Calculated properties

Task: estimate the MACE-MPA-0 (machine-learned potential) result for MgHg$_{3}$O$_{4}$ (space group P$\bar{4}$3m).
Answer: ΔH$_{f}$ -0.92 eV/atom

Q: What does r2SCAN give for Cs2NaLiS2 (space group P-4m2)?
A: The ΔH$_{f}$ is -1.32 eV/atom.

Q: What does PBEsol give for Pt$_{4}$Rh$_{6}$LiAu (space group I4/mmm)?
A: The ΔH$_{f}$ is -0.02 eV/atom.

Task: estimate the WC result for ZrCu$_{2}$Ge (space group Fm$\bar{3}$m).
Answer: ΔH$_{f}$ -0.14 eV/atom

Q: What does SevenNet-l3i5 (machine-learned potential) give for LiTlBr$_{2}$ (space group Cmcm)?
A: The ΔH$_{f}$ is -1.28 eV/atom.

Task: estimate the SevenNet-0 (machine-learned potential) result for TlCdFI$_{2}$ (space group P2$_{1}$/m) (remark: doubtful: it includes the strain energy of another functional's geometry).
Answer: ΔH$_{f}$ -1.14 eV/atom

Q: What does r2SCAN+D3(BJ) give for Pt4S3Se5 (space group P3m1)?
A: The ΔH$_{f}$ is -0.46 eV/atom.

Task: estimate the PET-OMat-S (machine-learned potential) result for Hf2TeSe3 (space group Cm) (remark: doubtful: it includes the strain energy of another functional's geometry).
Answer: ΔH$_{f}$ -1.21 eV/atom

Task: estimate the LDA result for Cd$_{4}$HgSe$_{5}$ (space group R3m).
Answer: ΔH$_{f}$ -0.46 eV/atom

Task: estimate the r2SCAN result for HfNi4Ga (space group Cmmm).
Answer: ΔH$_{f}$ -0.42 eV/atom

Q: What does MACE-MPA-0+D3(BJ) (machine-learned potential) give for In3Al2P2Sb3 (space group R3m)?
A: The ΔH$_{f}$ is -0.08 eV/atom.

Q: What does PBEsol give for Cr$_{3}$Co$_{4}$Zn (space group R$\bar{3}$m)?
A: The ΔH$_{f}$ is 0.12 eV/atom.

Task: estimate the PBEsol result for NaICl$_{2}$ (space group R$\bar{3}$m).
Answer: ΔH$_{f}$ -0.95 eV/atom

Q: What does MACE-MPA-0+D3(BJ) (machine-learned potential) give for K2PtP2 (space group Cmcm) (remark: doubtful: it relaxed to a cell whose proportions differ from the given one's by over 8%)?
A: The ΔH$_{f}$ is -0.51 eV/atom.

Q: What does PET-OMAD-S (machine-learned potential) give for Au$_{2}$CdPbS$_{2}$Se$_{2}$ (space group Fmm2)?
A: The ΔH$_{f}$ is -0.12 eV/atom.

Q: What does r2SCAN give for LiZn$_{2}$AlO$_{4}$ (space group I$\bar{4}$2m)?
A: The ΔH$_{f}$ is -2.28 eV/atom.

Task: estimate the HSE06 result for Ti4In2CO (space group P-3m1).
Answer: ΔH$_{f}$ -1.07 eV/atom

Q: What does LDA give for SnGe$_{2}$Se$_{6}$ (space group C2/m)?
A: The ΔH$_{f}$ is -0.21 eV/atom.

Q: What does HSE06 give for Sn3TaSe6Te2 (space group P2/m) (remark: doubtful: it includes the strain energy of another functional's geometry)?
A: The ΔH$_{f}$ is -0.39 eV/atom.

Q: What does rVV10 give for BiSbAlS$_{4}$I (space group Cm)?
A: The ΔH$_{f}$ is -0.72 eV/atom.

Q: What does RPA@r2SCAN give for Ta2WNi (space group P4/mmm)?
A: The ΔH$_{f}$ is -0.06 eV/atom.

Task: estimate the TM result for Al$_{4}$B$_{2}$As$_{3}$Sb$_{3}$ (space group P3m1).
Answer: ΔH$_{f}$ 0.24 eV/atom

Task: estimate the PET-OMat-S (machine-learned potential) result for YRhBC (space group P4/nmm).
Answer: ΔH$_{f}$ -0.55 eV/atom

Task: estimate the vdW-DF-C09 result for Zr$_{3}$MoN$_{4}$ (space group Pmm2).
Answer: ΔH$_{f}$ -1.82 eV/atom